Ca2Au3In5 (Cmc21), (061) surface; r²SCAN+rVV10; surface energy σ 1.0 J/m^2
WC-type hafnium monosulfide(202̄1) surface; r²SCAN; surface energy σ 1.9 J/m^2
Sr₄Nb₅O₁₅(100) surface (C2/m, No. 12); r²SCAN; surface energy σ 1.4 J/m^2
calcium gallogermanate(201̄) surface (C2, No. 5); r²SCAN; surface energy σ 1.1 J/m^2
In₂BiAs(111) surface (P4̄m2, No. 115); r²SCAN+rVV10 (remark: perhaps lowered by a distortion); surface energy σ 0.6 J/m^2
ilmenite-type cobalt(II) titanate(101̄7) surface; r²SCAN; surface energy σ 1.0 J/m^2
BaLaMgRuO6 (Cm), (121) surface; r²SCAN (remark: may be polar); surface energy σ 1.3 J/m^2
Sc₆Se₂S(103̄) surface (P2₁/c, No. 14); r²SCAN; surface energy σ 1.1 J/m^2
Cu6Zn2Ge (Cmcm), (110) surface; r²SCAN; surface energy σ 1.3 J/m^2
CaNdCoO₄(110) surface (I4mm, No. 107), no spin; r²SCAN+U; surface energy σ 1.4 J/m^2
Gd2Ni2In (Cmmm), (111) surface; r²SCAN; surface energy σ 1.1 J/m^2
NdRhCu (Imma), (110) surface; r²SCAN (remark: perhaps lowered by a distortion); surface energy σ 1.3 J/m^2
La₄N₃F(130) surface (Cmmm, No. 65); r²SCAN; surface energy σ 0.9 J/m^2
12R-Ba₄ZrRu₃O₁₂(011̄2) surface; r²SCAN; surface energy σ 1.0 J/m^2
Sr₅Nb₄O₁₅(011̄3) surface (P3̄m1, No. 164); r²SCAN; surface energy σ 0.9 J/m^2
Ba₁₁Cd₈Bi₁₄(101) surface (C2/m, No. 12); PBEsol (remark: perhaps lowered by a distortion); surface energy σ 0.5 J/m^2
SrPbO₂(001) surface (C2/c, No. 15); r²SCAN; surface energy σ 0.4 J/m^2
Ti8ON7 (Fm-3m), (100) surface; r²SCAN; surface energy σ 1.5 J/m^2
Ni₂FeSbO₆(112̄3) surface (R3, No. 146); r²SCAN (remark: may be polar); surface energy σ 1.2 J/m^2
TiW₄(100) surface (C2/m, No. 12); r²SCAN; surface energy σ 3.2 J/m^2
MnCo₃Si₄(101̄1) surface (R3, No. 146); r²SCAN; surface energy σ 1.9 J/m^2
HfTi2C (Cmmm), (130) surface; r²SCAN; surface energy σ 2.1 J/m^2
ZrTi₂Sb(010) surface (Cmcm, No. 63); PBEsol; surface energy σ 1.7 J/m^2
DyRh₂Si₂(100) surface (P4/nmm, No. 129); r²SCAN; surface energy σ 1.7 J/m^2